Simulation summary

[HSE06] K₄InI₃Br₂ (space group No. 12), +3% [010] uniaxial strain: calculated bandgap energy = 3.46 eV
[LDA] BiNbO₄ (space group No. 36), ε_biax = +2% in the (001) plane: calculated bandgap energy = 2.20 eV [observed: unstrained BiNbO4 (phase not stated): band gap 3.5 eV]
[HSE06] Cs₂PoBr₅Cl (space group No. 107): calculated bandgap energy = 3.37 eV
[HSE06] Sc₃ZnIn₂ (space group No. 123): calculated bandgap energy = 0.00 eV